DFT results

- clean GaN(0001) surface with gallium adatoms in a (2×2) arrangement, neutral Be atom on Ga's site, A = 1.05 nm² per surface cell: rev-vdW-DF2//r2SCAN+rVV10 (remark: r2SCAN+rVV10 missed its lab check; includes a rearrangement of the surface; the polar slab has an unscreened field) segregation energy from the fifth atomic layer to the top atomic layer (a site that bears an adatom) (negative if favourable) -0.78 eV
- GaN(0001) 2×2 (N adatoms, H-covered), neutral B atom on Ga's site, A = 1.05 nm² per surface cell: RPBE//r2SCAN+rVV10 (remark: r2SCAN+rVV10 missed its lab check; includes a rearrangement of the surface; the dopant has lost some of that site's bonds) segregation energy from the fifth atomic layer to the top atomic layer (a site that bears an adatom) (negative if favourable) 0.35 eV